{"formula": "otherwise H-passivated Si(001)-(2×1) surface", "case": "band of the umbrella of SiH3 bonded to Ge (mixed with the umbrella of SiH3 bonded to Si; one mode per cell) at the reacting site after the step Si2H6(g) → SiH3* + SiH3* (at neighbouring atoms of two dimers in one row (bare Si and bare Ge)), cell area 2.4 nm²", "xc": "rev-vdW-DF2", "remark": "the product may have lower forms", "harmonic vibrational frequency [cm^-1]": 819}
{"formula": "bixbyite In2O3", "sg": "Ia-3", "case": "Al on In's site next to C on O's site, charge +4, C1 symmetry, local vibrational mode: the 6th highest of 7 found about its light atoms, mostly of atoms other than the defect's C and Al", "xc": "r2SCAN", "remark": "its lab check passed, but had no case like this; further local modes may be missing", "harmonic frequency [cm^-1]": 684}
{"formula": "corundum (Al2O3)", "case": "O_i–H_i complex, charge -1, C1 symmetry, local vibrational mode: the 3rd highest of 5, shared by the defect's O and H", "xc": "PBEsol at r²SCAN's lattice", "harmonic frequency calculated in the 80-atom host supercell with one k-point [cm^-1]": 1054}
{"formula": "α-cristobalite SiO2(101) surface with 4.9 single silanol groups per nm²", "case": "band of the bend of OH bonded to Si (mixed with the motion of the slab's own bonds; the higher in wavenumber of 2 such; 3 modes per cell) at the reacting site before the step Mo(CO)6 → Mo(CO)5* + CO, cell area 1.6 nm²", "xc": "r²SCAN+rVV10", "remark": "such values missed their lab check in r2SCAN+rVV10", "intensity-weighted band centre (harmonic) [cm^-1]": 967}
{"formula": "monoclinic HfO2", "sg": "P21/c, #14", "case": "Vac_O–C_O complex, charge +4, at a 4-fold site of O and a 3-fold site of O, C1 symmetry, local vibrational mode: the only one", "xc": "RPBE at r²SCAN's lattice", "remark": "its lab check passed, but had no case like this", "harmonic frequency [cm^-1]": 930}
{"formula": "gaseous CuHCl⁻", "case": "singlet, anion of: chlorohydridocopper", "xc": "ωB97X-D3(BJ)", "harmonic vibrational wavenumber (mode 1 of 4, in increasing order) [cm^-1]": 315, "harmonic vibrational wavenumber (mode 2 of 4, in increasing order) [cm^-1]": 456, "harmonic vibrational wavenumber (mode 3 of 4, in increasing order) [cm^-1]": 457, "harmonic vibrational wavenumber (mode 4 of 4, in increasing order) [cm^-1]": 1704}
{"formula": "(0001) surface of β-Si3N4 bearing 6.0 NH2 and 6.0 NH per square nanometer", "case": "band of the N-H stretch of weakly hydrogen-bonded NH bonded to two Si (3 modes per cell) at the reacting site before the step N-H* + Hf(OMe)4 → N-Hf(OMe)3* + MeOH, cell area 1.5 nm²", "xc": "r²SCAN+rVV10", "remark": "such values missed their lab check in r2SCAN+rVV10", "intensity-weighted band centre (harmonic) [cm^-1]": 3394, "ω_harm (D in place of H) [cm^-1]": 2479}
{"formula": "InGaZnO4", "sg": "P2/m, #10", "case": "O_i–Al_Zn complex, Ga and Zn ordered in rows, charge -1, C1 symmetry, local vibrational mode: the 5th highest of 5 found about its light atoms, mostly of atoms other than the defect's O and Al", "xc": "r2SCAN", "remark": "its lab check passed, but had no case like this; further local modes may be missing; may lie within the host's longitudinal optical band", "harmonic frequency [cm^-1]": 737, "harmonic wavenumber after ¹⁶O → ¹⁸O isotopic substitution of the defect's oxygen [cm^-1]": 735, "harmonic vibrational frequency with ¹⁸O substituted for ¹⁶O at an O site 1.89 Å from the defect Al atom [cm^-1]": 721}